Calculated properties

| formula | functional | remark | log₁₀(k_−1/s⁻¹), reverse step, per site with θ = 1 for each reacting adsorbate, T = 300 °C |
|---|---|---|---|
| the reaction CH3CNCH2* → CH3C* + CH2N* on Al/Cu-terminated θ-CuAl2(101) | harmonic transition-state theory on RPBE//rev-vdW-DF2 | a lower minimum than the products' lies just after the saddle | 3.5 |